Simulation summary

We ran r²SCAN+rVV10 on monoclinic SbB3O6 in C2, #5 and found that its crystal density is 3.89 g/cm³, its energy relative to the most stable decomposition products is -23 meV atom⁻¹ and its cohesion energy is 6.20 eV/atom.